Calculated properties

crystal & symmetry & system & theory & remark & result \\
\hline
molybdenum silicide MoSi$_{2}$ & I4/mmm & unsupported (110) film with a thickness of 2.27 nm, made, number of atomic layers: 10, T: 300 K, transport axis: [1$\bar{1}$0] & PBEsol + non-self-consistent spin-orbit coupling on rescaled r2SCAN geometries & not checked against measurements & ballistic-limit G/W (chemical potential shift Δμ = -0.2 eV) 5.03 G₀/nm; ballistic-limit G/W (chemical potential shift Δμ = -0.1 eV) 4.89 G₀/nm; ballistic-limit G/W (chemical potential shift Δμ = +0.1 eV) 10.6 G₀/nm; ballistic-limit G/W (chemical potential shift Δμ = +0.2 eV) 10.3 G₀/nm \\
bare TiN(100) & - & F atom (in F5W; bonded to W, and to Ti of the surface; one of 4 alike) of the adsorbed product of the step WF6 → WF5* + F*, coverage 0.86 per nm² & r2SCAN on r2SCAN+rVV10 geometries & the program warned about the relaxation's electronic state; the product may have lower forms & net Bader charge of the fluorine atom in the ground state -0.72 e; Q$_{Bader}$ of F (final state, incl. core-hole charge) -0.03 e; increase in the adsorbate's Bader electron population with the core hole (an overestimate of the charge transfer) 0.62; difference between the highest and lowest initial-state F 1s shifts of like atoms 0.09 eV \\